Simulation summary

TASK predicts that C on O's site near the interface of amorphous Al2O3 on amorphous InGaZn4O7 (1.9 Å into the amorphous InGaZn4O7 from interface 1) (remark: one site in one model; a metastable level in HSE06; the glass itself may hold the carrier; includes a wider rearrangement of the stack; the same calculation in HSE06 missed its lab check) has a +2/+1 CTL referenced to the VBM of amorphous InGaZn₄O₇ of 1.94 eV, a +1/0 CTL referenced to the VBM of amorphous InGaZn₄O₇ of 1.26 eV, a 0/-1 CTL referenced to the VBM of amorphous InGaZn₄O₇ of 0.84 eV and a -1/-2 CTL referenced to the VBM of amorphous InGaZn₄O₇ of 1.64 eV.